DFT results

r2SCAN + T-matrix and Boltzmann transport gives Si on Ga's site in ZnInGaO4 (R3m) (ordered model, charge +1, no free-carrier scattering, 1e20 defects/cm³) (remark: this method missed its lab check on dopants that give free carriers; the defect's scattering is probably a little low; the real, disordered material conducts heat much less well) a mean phonon-defect scattering rate from the force-constant change alone (0.5 THz) of 0.0029 ns⁻¹, a mean phonon-defect scattering rate from the force-constant change alone (1 THz) of 0.043 ns⁻¹, a mean phonon-defect scattering rate from the force-constant change alone (1.5 THz) of 0.22 ns⁻¹, a mean phonon-defect scattering rate from the force-constant change alone (2 THz) of 0.97 ns⁻¹, a mean phonon-defect scattering rate from the force-constant change alone (3 THz) of 25 ns⁻¹ and a mean phonon-defect scattering rate from the force-constant change alone (4 THz) of 9.7 ns⁻¹.